Simulation summary

r2SCAN predicts that Zn3TeO6 [R3, rhombohedral] (remark: signs depend on the cell's orientation) has a piezoelectric stress constant (e11) of 0.38 C/m², a piezoelectric stress constant (e14) of 0.00 C/m², a piezoelectric stress constant (e15) of 0.04 C/m², a piezoelectric stress constant (e22) of 0.20 C/m², a piezoelectric stress constant (e31) of 0.17 C/m² and a piezoelectric stress constant (e33) of 0.85 C/m².
r2SCAN+SOC gives electrons in the conduction band of ZrCoBi [F-43m, cubic] (remark: The undoped crystal's own electrons and holes change the coefficient by 10 μV/K or more up to 10¹⁹ per cm³ at 900 K, and the second set's often at heavier doping and lower temperature too. Those values hang on the gap, and on giving electrons and holes the same relaxation time. HSE06 gives these bands a gap of 1.24 eV) a Seebeck coefficient (1e+18 cm⁻³ doping, 600 K) of -756 uV/K, a Seebeck coefficient (1e+19 cm⁻³ doping, 600 K) of -558 uV/K, a Seebeck coefficient (1e+20 cm⁻³ doping, 600 K) of -360 uV/K and a Seebeck coefficient (1e+21 cm⁻³ doping, 600 K) of -168 uV/K.
r2SCAN+U and HSE06 gives Ca2NiF6 [P4_2/mnm, tetragonal] a frequency of the highest polar LO mode of 522 cm^-1.
r2SCAN+SOC gives electrons in the conduction band of HgInPSe [R3m, rhombohedral] (remark: The undoped crystal's own electrons and holes change the coefficient by 10 μV/K or more up to 10¹⁸ per cm³ at 600 K and up to 10¹⁸ at 900 K, and the second set's often at heavier doping and lower temperature too. Those values hang on the gap, and on giving electrons and holes the same relaxation time. r2SCAN usually makes a gap too narrow. HSE06 gives these bands a gap of 0.55 eV) a peak τ-scaled power factor σS²/τ at room temperature of 0.66 ×10¹⁰ W/(m K² s), a peak τ-scaled power factor σS²/τ at 600 K of 2.0 ×10¹⁰ W/(m K² s) and a peak τ-scaled power factor σS²/τ at 900 K of 3.9 ×10¹⁰ W/(m K² s).
r2SCAN gives LiMgAlH6 [P321, trigonal] (remark: signs depend on the cell's orientation) an EO coefficient r41 of -0.31 pm/V and an EO coefficient r11 of -0.27 pm/V.
r2SCAN+SOC gives holes in LuBiO4 [C2/c] (remark: The undoped crystal's own electrons and holes change the coefficient by 10 μV/K or more up to 10¹⁹ per cm³ at 900 K, and the second set's often at heavier doping and lower temperature too. Those values, of which some even have their sign reversed, hang on the gap, and on giving electrons and holes the same relaxation time. r2SCAN usually makes a gap too narrow. HSE06 gives these bands a gap of 2.07 eV) a Seebeck coefficient (1e+18 cm⁻³ doping, 300 K) of 686 uV/K, a Seebeck coefficient (1e+19 cm⁻³ doping, 300 K) of 488 uV/K, a Seebeck coefficient (1e+20 cm⁻³ doping, 300 K) of 294 uV/K and a Seebeck coefficient (1e+21 cm⁻³ doping, 300 K) of 122 uV/K.
r2SCAN+SOC predicts that MoSeS [P-3m1, trigonal] (remark: The undoped crystal's own electrons and holes change the coefficient by 10 μV/K or more up to 10¹⁹ per cm³ at 900 K, and the second set's often at heavier doping and lower temperature too. Those values hang on the gap, and on giving electrons and holes the same relaxation time. r2SCAN usually makes a gap too narrow. HSE06 gives these bands a gap of 1.29 eV) has a thermopower S (undoped, a direction, 600 K) of -57 uV/K, a thermopower S (undoped, a direction, 900 K) of -16 uV/K, a Seebeck coefficient S_c of the undoped material at 600 K of -705 uV/K and a Seebeck coefficient S_c of the undoped material at 900 K of -576 uV/K.
r2SCAN+rVV10 gives BiInSe2 [R3m, rhombohedral] a theoretical smallest direct gap of 0.53 eV and a theoretical E_g^SOC of 0.21 eV.
r2SCAN predicts that Ca9O2F14 [P-3, trigonal] has a frequency of the highest polar LO mode of 569 cm^-1.
r2SCAN gives BaCaSn [P4/nmm] (at 600 K) a κ_lat (a axis) of 1.1 W m-1 K-1, a phonon thermal conductivity along b of 1.1 W m-1 K-1 and a κ_lat (c axis) of 0.86 W m-1 K-1.
r2SCAN+rVV10 gives Ba2MgBi2 [Cmc2_1, orthorhombic] an rms vibrational amplitude of Ba in the a direction at 298 K of 0.115 Å, a b-axis RMS displacement of Ba at 298 K of 0.129 Å, a Ba c-axis RMS displacement at 298 K of 0.138 Å, an rms vibrational amplitude of Mg in the a direction at 298 K of 0.113 Å, a b-axis RMS displacement of Mg at 298 K of 0.129 Å and a Mg c-axis RMS displacement at 298 K of 0.141 Å.
r2SCAN gives β-Li3TaO4 [C2/c] a mean LO phonon frequency ω_LO of 81 meV.
HSE06+SOC predicts that hole transport in GeB3 [Imma, orthorhombic] has a Seebeck coefficient (1e+18 cm⁻³ doping, 300 K) of 601 uV/K, a Seebeck coefficient (1e+19 cm⁻³ doping, 300 K) of 404 uV/K, a Seebeck coefficient (1e+20 cm⁻³ doping, 300 K) of 222 uV/K and a Seebeck coefficient (1e+21 cm⁻³ doping, 300 K) of 99 uV/K.
r2SCAN gives CaCu2SiSe4 [I-42m, tetragonal] a frequency of the highest polar LO mode of 435 cm^-1.
r2SCAN+SOC gives electrons in the conduction band of Ca4BiSbO [I4mm, tetragonal] (remark: The undoped crystal's own electrons and holes change the coefficient by 10 μV/K or more up to 10¹⁸ per cm³ at 900 K, and the second set's often at heavier doping and lower temperature too. Those values hang on the gap, and on giving electrons and holes the same relaxation time. r2SCAN usually makes a gap too narrow. HSE06 gives these bands a gap of 1.09 eV) a Seebeck coefficient (1e+18 cm⁻³ doping, 600 K) of -443 uV/K, a Seebeck coefficient (1e+19 cm⁻³ doping, 600 K) of -251 uV/K and a Seebeck coefficient (1e+20 cm⁻³ doping, 600 K) of -103 uV/K.
r2SCAN+U gives langasite-type Sr3Fe3NbSi2O14 (at 300 K) a Λ_median of heat-carrying phonons of 2.2 nm, a median group velocity v_g of the heat carriers of 2.0 km s⁻¹ and a median relaxation time of heat-carrying phonons of 1.2 ps.
r2SCAN predicts that BaCr2As2 [I4/mmm, tetragonal] has a Ba-projected ⟨ω_ph⟩ of 79 cm^-1, a Cr-projected ⟨ω_ph⟩ of 185 cm^-1 and an As-projected ⟨ω_ph⟩ of 151 cm^-1.
r2SCAN+rVV10 gives BaCaMgAsP [Cmc21] a maximum phonon frequency of 360 cm^-1, a highest Γ-point LO phonon wavenumber of 360 cm^-1, an average phonon frequency of 172 cm^-1, a θ_D (from mean phonon frequency) of 329 K, a widest phononic band gap of 9 cm^-1 and a ZPVE of 31.9 meV per atom.
HSE06+SOC predicts that ordered Sn0.25Ge0.5Si0.25 [I-42d, tetragonal] has an intrinsic thermopower at 600 K with a scattering rate proportional to the density of states of 161 uV/K and an intrinsic thermopower at 900 K with a scattering rate proportional to the density of states of 115 uV/K.
r2SCAN+SOC gives electrons in the conduction band of monazite-type CaSeO4 a Seebeck coefficient (1e+18 cm⁻³ doping, 300 K) of -418 uV/K, a Seebeck coefficient (1e+19 cm⁻³ doping, 300 K) of -226 uV/K and a Seebeck coefficient (1e+20 cm⁻³ doping, 300 K) of -77 uV/K.
r2SCAN+SOC predicts that KCuZrS3 [Cmcm, orthorhombic] (remark: The undoped crystal's own electrons and holes change the coefficient by 10 μV/K or more up to 10¹⁹ per cm³ at 900 K, and the second set's often at heavier doping and lower temperature too. Those values hang on the gap, and on giving electrons and holes the same relaxation time. r2SCAN usually makes a gap too narrow. HSE06 gives these bands a gap of 1.49 eV) has an intrinsic carrier conc. (T = 600 K) of 5.4e+16 per cm³ and an intrinsic carrier conc. (T = 900 K) of 1.5e+18 per cm³.
r2SCAN predicts that Mg2PdO4 [Imma, orthorhombic] (at 300 K) has a Λ_median of heat-carrying phonons of 140 nm, a median group velocity v_g of the heat carriers of 4.0 km s⁻¹ and a median relaxation time of heat-carrying phonons of 32 ps.
r2SCAN predicts that RbLiSO4 [P2_1/c, monoclinic] has an average on-site force constant of Rb of 34 N/m, an average on-site force constant of Li of 80 N/m, an average on-site force constant of S of 1261 N/m and an average on-site force constant of O of 361 N/m.
r2SCAN+SOC predicts that MgSn2O3 [Pnma, orthorhombic] has an intrinsic σ/τ at 600 K of 3.1e-05 ×10¹⁸ per Ω m s and an intrinsic σ/τ at 900 K of 0.0032 ×10¹⁸ per Ω m s.